Within PET-OMAD-S (machine-learned potential), cubic La2AgSi (space group Fm-3m) (remark: without LO-TO splitting) is found to have an ω_max(Γ) of 185 cm⁻¹.
La4AlGa3 (space group Cm) (+1% biaxial strain in the (001) plane) was studied in DFT-PBEsol (remark: without LO-TO splitting), where its ω_max(Γ) equals 278 cm⁻¹.
rhombohedral Hg4STe3 (space group R3m) (same cell size and shape as Cd4STe3) was studied in DFT-PBEsol (remark: without LO-TO splitting), where its ω_max(Γ) equals 242 cm⁻¹.
Within DFT-PBEsol, cubic Ni3AgN (space group Pm-3m) ((001) in-plane biaxial strain of +1.5%) (remark: without LO-TO splitting) is found to have an ω_max(Γ) of 578 cm⁻¹.
Within PET-OMat-S+D3(BJ) (machine-learned potential), Ag2CO3 (space group P21/m) (remark: without LO-TO splitting) is found to have an ω_max(Γ) of 1483 cm⁻¹.
tetragonal CsRbK2OI2 (space group I4mm) was studied in PET-MAD-S 1.6 (machine-learned potential) (remark: without LO-TO splitting), where its ω_max(Γ) equals 259 cm⁻¹.
Within DFT-PBEsol, tetragonal Rb2ClBr (space group P4/mmm) (same cell size and shape as Cs2ClBr) (remark: without LO-TO splitting) is found to have an ω_max(Γ) of 80 cm⁻¹.
trigonal In7Zn2 (space group P-31m) (same cell size and shape as In7Pb2) was studied in DFT-HSE06 (remark: without LO-TO splitting), where its ω_max(Γ) equals 91 cm⁻¹.